First-principles data

Formula  Case  Functional  Remark  Result
wurtzite Al0.67Sc0.33N(0001) capacitor with short-circuited Mo(110) electrodes  8 cation planes thick, ordered alloy with zigzag chains of the rarer cation, bcc Mo strained to fit the film, abrupt single-domain model, polarized from bottom to top, with one N vacancy in the layer of cation plane 4 from the bottom, one per 83 Å², neutral cell  r²SCAN+rVV10  not checked against measurements  E_f(vacancy) (vs. N2 at 0 K, uncorrected) 4.77 eV; number of electrons donated by the defect to the bottom electrode's own atoms (Bader analysis) 0.24; Bader electron transfer from the defect to the top electrode atoms 0.03
a shorted capacitor of polar (Pca21) Hf0.5Zr0.5O2 (111) between Ir(111) electrodes  6 cation planes thick, ordered alloy, fcc Ir strained to fit the film, abrupt single-domain model, polarization counted from cubic fluorite, polarized from bottom to top, with one O vacancy just under cation plane 2 from the bottom (by its place in the cubic fluorite), on a site that is threefold in the bulk, one per 45 Å², neutral cell  PBEsol with a finer k-mesh on r²SCAN+rVV10 geometries  not checked against measurements; includes a local reversal of the film's polarization; the defect may be spread over several sites  E_f(vacancy) (vs. O2 at 0 K, uncorrected) 4.26 eV